Simulation summary

| Crystal | Case | Functional | Remark | Result |
|---|---|---|---|---|
| dissociation of adsorbed CH3CH(CH3)OH into adsorbed CH3C(CH3)OH and H on Mo(110) with 2.3 preadsorbed Cp ligands per nm² | 1.75 nm² cell | RPBE//rev-vdW-DF2 | the clean surface's cell may differ in width | transition-state destabilization relative to the clean surface, both energies referenced to the gas (positive = less stable) 0.72 eV |
| SiH3Cl adsorbed on Si-terminated Mo3Si(110) precovered with 3.7 PF3 per nm² | 1.35 nm² cell | RPBE//rev-vdW-DF2 | the same calculation in rev-vdW-DF2 missed its lab check on clean surfaces; the layer rearranges into a higher form than its reference, and a lower one may exist | adsorption energy E_ads (negative = bound) 0.19 eV; change in E_ads with respect to the pristine surface (positive = less strongly bound) 1.09 eV |
| Pd_W defect 4.4 Å below the W(110) surface | - | rev-vdW-DF2 | - | height h of Pd above the top atoms of the bare surface -4.44 Å; distance of Pd from the ideal lattice position 0.02 Å; distance from the palladium atom to its nearest tungsten neighbor 2.76 Å; Bader net atomic charge Q(Pd) -0.72 e; largest shift in a host atom's position 0.04 Å |
| indium phosphide (InP) | H–N complex (H_{i}–N_{P}), charge +1, atom: N with 1 H at 1.03 Å and 3 In at 2.25 Å, part of the defect | HSE06 ΔSCF on r2SCAN geometries | such values missed their lab check; one k-point can split like atoms by about 0.3 eV | N 1s core-level binding energy shift relative to substitutional N on the P site in charge state 0 0.90 eV |